Calculated properties

formula & case & functional & result \\
\hline
aqueous [CrF2(H2O)4]⁺ & octahedral, quartet & ωB97M-V/SMD//B3LYP-D4 with no outer waters & intrinsic atomic orbital charge on Cr 1.62 e; mean intrinsic atomic orbital charge per F ligand -0.68 e; mean intrinsic atomic orbital charge per water ligand 0.19 e; intrinsic atomic orbital charge on the most positive H 0.445 e; spin population on Cr 2.86 \\
aqueous [CrF2(OH)2(H2O)2]⁻ & octahedral, quartet & ωB97M-V/SMD//B3LYP-D4 with no outer waters & intrinsic atomic orbital charge on Cr 1.54 e; mean intrinsic atomic orbital charge per F ligand -0.74 e; mean intrinsic atomic orbital charge per water ligand 0.12 e; mean intrinsic atomic orbital charge per hydroxide ligand -0.65 e; intrinsic atomic orbital charge on the most positive H 0.429 e; spin population on Cr 2.86 \\
aqueous [CrOF4(OH)]⁻ & octahedral, singlet & ωB97M-V/SMD//B3LYP-D4 with no outer waters & intrinsic atomic orbital charge on Cr 1.65 e; mean intrinsic atomic orbital charge per F ligand -0.57 e; intrinsic atomic orbital charge on the hydroxide ligand -0.15 e; intrinsic atomic orbital charge on the oxo ligand -0.20 e; intrinsic atomic orbital charge on the most positive H 0.426 e \\
[CrO(O2)2(OH)]− in water & roughly pentagonal pyramidal, singlet, ligand bound by 4 O; ligand, in any protonation state: peroxide & ωB97M-V/SMD//B3LYP-D4 with no outer waters & intrinsic atomic orbital charge on Cr 1.39 e; mean intrinsic atomic orbital charge per O2 ligand -0.75 e; intrinsic atomic orbital charge on the oxo ligand -0.40 e; intrinsic atomic orbital charge on the hydroxide ligand -0.48 e; intrinsic atomic orbital charge on the most positive H 0.388 e \\